Pd5Co in C2/m by r²SCAN+SOC -> net moment 0.64 μB/atom
Pb3SnCo8Mn4 in Pm-3m, -0.8% uniaxial strain along [001] by r²SCAN -> net moment 1.34 μB/atom
Sr3Mn2FeO9 in P3m1 by TM (remark: doubtful) -> net moment 0.27 μB/atom
Pt2NiCo2 in R3m, on the lattice of Co2NiAl2 by GGA-PBEsol -> net moment 0.91 μB/atom